Calculated properties

- O$_{11}$P$_2$W$_2$ (No. 84): r²SCAN+rVV10 computed band gap 3.1 eV
- In$_2$S$_2$Se$_2$Zn (No. 216): r2SCAN energy of formation -0.8 eV per atom
- As$_3$B$_4$P (No. 31): the study of doping limits (r²SCAN, against HSE06's band edges) p-type doping limit above the valence-band top -1.22 eV, n-type doping limit below the conduction-band bottom -0.13 eV
- GeNi$_4$Zn$_3$(111) surface (No. 229), without spin polarization: r2SCAN surface energy 1.7 J/m²
- CaHf$_2$O$_6$Sr(121) surface (No. 11): r²SCAN+rVV10 surface energy 1.6 J/m²
- SnTe5 (P2/m), (001) surface: r²SCAN+rVV10 surface energy 0.2 J/m²
- Ag$_{12}$Cd$_6$MoSe$_{12}$Sn$_4$TaTe$_{12}$ (No. 5): r²SCAN+rVV10 bulk modulus 46 GPa
- Cs10Ag5MnTa4Te20 (Fddd): r²SCAN+rVV10 density 5.42 g/cm³, energy above competing phases 35 meV/atom, cohesive energy 3.52 eV/atom
- Ho5Th3Os2Al2 (F-43m): r2SCAN density 10.55 g/cm³, states at Fermi level 0.847 per eV per atom
- AsCdNdO (No. 129): HSE06 (remark: 4f levels left out) computed band gap 1.7 eV
- Al$_6$C$_{10}$Ca$_2$Hf$_5$Na (No. 164): r2SCAN energy of formation -0.6 eV per atom
- MoNbSi$_4$ (No. 123): r²SCAN+rVV10 energy of formation -0.5 eV per atom
- Cu$_2$NaO$_6$Rb$_9$ (No. 12): r2SCAN net moment 0.0 μB per atom
- HfK$_2$O$_3$ (No. 71): r²SCAN+rVV10 Debye mean of the sound speeds 2.12 km/s, highest sound speed in any direction 7.21 km/s, lowest sound speed in any direction 0.45 km/s, acoustic impedance of a polycrystal 27.1 MRayl, least lattice thermal conductivity at 300 K by Cahill's model 0.80 W/(m K)
- CsLiO (No. 64): HSE06 computed least direct gap 3.80 eV
- HfNbO4 (P21/c): r2SCAN density 8.24 g/cm³, energy above competing phases 39 meV/atom, cohesive energy 7.29 eV/atom, states at Fermi level 0.07 per eV per atom